First-principles data

PBEsol run on orthorhombic C2 Hf2 N3 Zr3 (space group Immm), (010) surface, thickness t = 9.1 Å finished: mean distance to the nearest neighbour = 2.197 Å, distance between the film's outermost nuclei = 6.936 Å, shortest distance between two atoms = 2.092 Å
PET-OMat-S (machine-learned potential) run on trigonal ordered Mg0.5Zn0.5Te (space group P3m1), Cl_Te (next to 3 Mg and 1 Zn), substituted fraction x = 1/18 finished: substitution energy = -0.80 eV
PBEsol run on cubic Cs1 F6 K1 Si1 (space group F-43m), (110) surface, thickness t = 9.1 Å finished: electron affinity = 1.38 eV
HSE06@PBE run on tantalum nitride Ta3N5, (001) film, with a thickness of about 10 Å finished: ionization energy = 5.38 eV
PBE run on tetragonal calcium cobalt germanide CaCo2Ge2 (space group I4/mmm) finished: density of states within about 0.2 eV of the Fermi level = 0.466 states/eV per atom
PBEsol run on orthorhombic rubidium selenide Rb2Se3 (space group Cmc2_1), (110) surface, thickness t = 6.2 Å finished: surface energy = 0.18 J/m2
r2SCAN+D3(BJ) run on trigonal Ga1 In3 Se3 Te1 (space group P3m1) finished: lattice constant a = 8.062 Å, lattice constant c = 16.96 Å
r²SCAN run on RuNi (space group P4/mmm) finished: energy of formation = 0.19 eV/atom
PBE+rVV10L run on trigonal sodium silver copper chloride NaAg2Cu3Cl6 (space group P31m) finished: calculated band gap = 0.58 eV
PBE run on orthorhombic zirconium aluminum boride ZrAlB4 (space group Pmmm) finished: density of states within about 0.4 eV of the Fermi level = 0.169 states/eV per atom
PBE+D3(BJ) run on monoclinic titanium molybdenum sulfide TiMoS4 (space group Pm) finished: density of states within about 0.2 eV of the Fermi level = 0.578 states/eV per atom
r2SCAN+SOC run on rhombohedral C1 Ge1 Pb2 (space group R3m), (11-20) surface, thickness t = 4.0 Å finished: electron affinity = 4.03 eV
r²SCAN run on orthorhombic nickel boride NiB (space group Cmcm), (001) surface, thickness t = 7.4 Å finished: work function = 5.24 eV
SevenNet-l3i5 (machine-learned potential) run on hexagonal hafnium molybdenum nitride HfMoN2 (space group P-6m2), neutral Vac_N, 36-atom simulation cell, with respect to the elemental phases finished: defect formation energy = 2.27 eV
revPBE run on SiGe (space group Iba2), (100) surface, 10.2 Å film, hydrogen-capped finished: ionization energy = 4.04 eV
PBEsol run on cubic cesium bismuth oxide CsBiO3 (space group Pm-3m) finished: volume = 16.3 Å³/atom